Calculations on ordered WTe0.5Se1.5 (P63/mmc) with G0W0@r2SCAN (with r2SCAN's spin-orbit coupling added) yield a computed least direct gap by G0W0 with spin-orbit coupling of 1.31 eV and a computed excess of the least direct gap over the band gap by G0W0 with spin-orbit coupling of 0.05 eV.

Calculations on Y2O2Te (I4/mmm) with G0W0@r2SCAN (with r2SCAN's spin-orbit coupling added) yield a computed least direct gap by G0W0 with spin-orbit coupling of 3.39 eV and a computed excess of the least direct gap over the band gap by G0W0 with spin-orbit coupling of 1.14 eV.